{"compound": "Zr₂CoNiSb₂", "space_group": "P4̄m2", "method": "MACE-MPA-0 (machine-learned potential)", "remark": "without LO-TO splitting", "highest Γ-point phonon frequency [cm-1]": 249}
{"compound": "AlGaP₂Te₄Se₄", "space_group": "P1", "system": "+1% [100] uniaxial strain, lateral dimensions fixed", "method": "HSE06", "computed band gap [eV]": 1.5}
{"compound": "Ca₆Y₂O", "space_group": "Fm3̄m", "system": "with the lattice vectors of Ca₆Sc₂O", "method": "PBEsol", "computed band gap [eV]": 0.0}
{"compound": "Ca3Re2O7", "space_group": "I4/mmm", "method": "OFR2", "average volume per atom [A^3/atom]": 13}